DFT results

We ran DFT (r2SCAN) on rhombohedral SrAgZnGa (space group R3m) and found that its cell volume per atom is 23.7 A^3/atom. When TiMo7 (space group P4/mmm) (-2% biaxial strain in the (001) plane) is calculated with DFT (r2SCAN), the cell volume per atom is 15.2 A^3/atom. When Pb3SSe2 (space group C2/c) is calculated with PET-OMat-S (machine-learned potential) (remark: without LO-TO splitting), the highest optical phonon frequency at Γ is 175 1/cm. We ran TM on orthorhombic Ta3P5 (space group Cmcm) (+3% equibiaxial strain in (010), other strain components zero) and found that its density of states within about 0.4 eV of the Fermi energy is 0.539 states/eV per atom, its E_strain is 17.23 meV/atom and its average in-plane normal stress (+ tensile, − compressive) is 4.897 GPa. When cubic MgAgSn (space group F-43m) is calculated with DFT (PBEsol) (remark: without LO-TO splitting), the highest optical phonon frequency at Γ is 197 1/cm. When cubic TaCr2 (space group Fd-3m) (+2.25% equibiaxial strain in (111), other strain components zero) is calculated with DFT (r2SCAN), the average distance from each atom to its closest neighbor is 2.594 angstrom, the minimum first-shell distance around Ta is 2.870 angstrom and the d_max from Ta to its first coordination shell is 3.042 angstrom. As measured, unstrained Si (Fd-3m) has a highest zone-centre phonon of 520 cm⁻¹ (Raman scattering). When open-framework Si (Si24) (space group Cmcm) ((010)-plane biaxial strain: -0.5%) is calculated with DFT (PBEsol) (remark: without LO-TO splitting), the highest optical phonon frequency at Γ is 533 1/cm. When orthorhombic ZnSiN2 (space group Pna21) (+5.4% shear, axes [001] and [100]) is calculated with DFT (r2SCAN), the average distance from each atom to its closest neighbor is 1.810 angstrom, the minimum first-shell distance around N is 1.730 angstrom and the d_max from N to its first coordination shell is 1.757 angstrom. When orthorhombic YScN2 (space group Pmmn) (+1.5% equibiaxial strain in (001), other strain components zero) is calculated with DFT (PBEsol) (remark: doubtful: two programs disagree under PBEsol), the softest optical mode frequency at q = 0 (negative if unstable) is -25.41 1/cm. When Cs2KIrBr6 (space group Fm-3m) is calculated with DFT (PBEsol), the hole conductivity effective mass (directional harmonic mean) is 2.484 mₑ, the G_Hill is 7.96 GPa, the VRH-averaged elastic modulus E is 20.80 GPa, the c11 is 41.82 GPa, the c12 is 6.03 GPa and the c44 is 4.30 GPa. We ran DFT (r2SCAN) on Rb2PdS2 (space group Immm) (+0.5% uniaxial strain along [100]) and found that its computed Eg (direct) is 1.784 eV. When monoclinic K2CaGe2S4 (space group C2/m) is calculated with DFT (r2SCAN) (remark: doubtful), the hole conductivity effective mass (directional harmonic mean) is 0.604 mₑ. When NiCo4 (space group I4/m) is calculated with PBEsol+SOC, the net magnetization is 1.42 μB per atom. We ran DFT (r2SCAN) on Fr2Tl2I3Br (space group Pm) (+1% uniaxial strain along [001]) and found that its softest optical mode frequency at q = 0 (negative if unstable) is 13.32 1/cm. When tetragonal PtAu4 (space group I4/m) is calculated with DFT (r2SCAN) (remark: without LO-TO splitting), the highest optical phonon frequency at Γ is 137 1/cm. When Ga3PAsSb (space group C222) is calculated with DFT (r2SCAN) (remark: without LO-TO splitting), the highest optical phonon frequency at Γ is 341 1/cm.